First-principles data

Q: What does r2SCAN give for a randomly mixed alloy of BaZr0.25Nb0.75O3 [Pm-3m, No. 221]?
A: The mixing energy is 7.4 meV/atom, the interaction parameter is 0.197 eV per shared site, the net spin moment is 0.01 μB/atom, the density is 6.57 g/cm³ and the volume above Vegard's law is 0.0 %.